According to r2SCAN+rVV10, C12H8CdN2O3S2 (No. 2) has a shortest H–C bond length of 1.08 Å, a shortest N–C bond length of 1.32 Å, a shortest C–C distance of 1.36 Å, a shortest O–S bond length of 1.46 Å, a shortest S–S distance of 2.06 Å and a shortest Cd–O bond length of 2.28 Å. At the DFT (r2SCAN) level, TaAgAl intermetallic (No. 11) shows a reflectance at 450 nm of 49 %, a reflectance at 550 nm of 55 %, a reflectance at 633 nm of 52 % and a reflectance at 650 nm of 51 %. At the r2SCAN+rVV10 level, the barium praseodymium indium selenide Ba2PrInSe5 (No. 36) shows an electron occupation of the 4p subshell per selenium atom of 4.9 and an occupied Se 4p band center relative to the valence band maximum of -1.50 eV. At the DFT (r2SCAN) level, Mg3Ni2Rh intermetallic (No. 164) shows an unscreened plasma frequency of 4.77 eV, a root-mean-square Fermi velocity of 8.02 ×10⁵ m/s, a ρ·λ of 17.7 ×10⁻¹⁶ Ω m², a plasma frequency along the direction where it is lowest of 4.64 eV, a largest principal plasma frequency of 4.83 eV and a ρλ along the most favorable axis of 17.2 ×10⁻¹⁶ Ω m².